First-principles data

Compound; System; Theory; Hole mass in HSE06, in the lightest direction [mₑ]; Hole mass in HSE06, in the heaviest direction [mₑ]; Assured density-of-states mass of the holes in HSE06 [mₑ]; Complexity factor of the holes in HSE06; Assured complexity factor of the holes in HSE06; Least vertical distance from the holes' band to the next, near its edge, in HSE06 [eV]
defect chalcopyrite cadmium indium telluride; carriers: holes; DFT-HSE06; 0.38; 0.60; 0.37; 0.8; 0.8; 0.08